{"formula": "monoclinic ordered CdSnAs₀.₅Sb₁.₅", "sg": "C2", "case": "-2.25% biaxial strain parallel to (100)", "xc": "r2SCANh", "computed minimum direct band gap [eV]": 0.227}
{"formula": "monoclinic ordered SnTe₀.₁₂₅S₀.₈₇₅", "sg": "Cm", "xc": "HSE06 hybrid DFT", "computed minimum direct band gap [eV]": 1.312}
{"formula": "InB3N4", "sg": "Amm2", "xc": "HSE06 hybrid DFT", "computed minimum direct band gap [eV]": 1.964}
{"formula": "trigonal Cs2 O6 Pt1 Te1", "sg": "P3̄m1", "xc": "revTPSS", "computed minimum direct band gap [eV]": 3.101}
{"formula": "CuAu-type CuInS₂", "xc": "DFT-LDA", "remark": "doubtful: the gap is so narrow that the bands may be crossed or inverted", "computed minimum direct band gap [eV]": 0.025, "observed": "CuInS2 (chalcopyrite, I-42d): band gap 1.53 eV"}
{"formula": "S2 Sn1", "case": "2D sheet", "xc": "rev-vdW-DF2", "computed minimum direct band gap [eV]": 1.761}
{"formula": "monoclinic ordered SnPtS₁.₅Se₂.₅", "sg": "Pm", "xc": "HSE06 hybrid DFT", "computed minimum direct band gap [eV]": 1.033, "median photon energy of the optical transitions [eV]": 3.806}
{"formula": "Li2Ba2BiSb", "sg": "Imma", "xc": "HSE06 hybrid DFT", "computed minimum direct band gap [eV]": 0.741}
{"formula": "alpha-PbO2-type GeO₂", "xc": "GW (G0W0@r2SCAN)", "computed minimum direct band gap [eV]": 4.613, "observed": "GeO2 (rutile, P42/mnm): band gap 4.68 eV"}
{"formula": "tetragonal Ba2 S6 Sn1 Ti1", "sg": "P4mm", "case": "-0.8% biaxial strain parallel to (001)", "xc": "HSE06 hybrid DFT", "computed minimum direct band gap [eV]": 0.719}
{"formula": "triclinic C₁₄H₆Br₂O₂", "sg": "P1̄", "case": "at p = 8 GPa", "xc": "HSE06+D3(BJ)", "remark": "doubtful: the cell isn't fully relaxed", "computed minimum direct band gap [eV]": 1.707, "hole effective mass m_h* harmonically averaged over directions [m_0]": 3.702}
{"formula": "cubic Ge1 Mg2 O4", "sg": "Fd3̄m", "case": "at p = 7.5 GPa", "xc": "HSE06 hybrid DFT", "computed minimum direct band gap [eV]": 5.604, "hole effective mass m_h* harmonically averaged over directions [m_0]": 0.926, "observed": "Ge1 Mg2 O4 (spinel, Fd-3m): optical gap 5.1 eV (film, spectroscopic ellipsometry)"}